Calculated properties

CSi₄ (space group Imm2, no. 44) was studied in PET-MAD-S 1.6 (machine-learned potential), where its formation enthalpy equals 0.15 eV/atom. Bi₂Zn₂Ba (space group P3̄m1, no. 164) was studied in r2SCAN, where its formation enthalpy equals -0.45 eV/atom.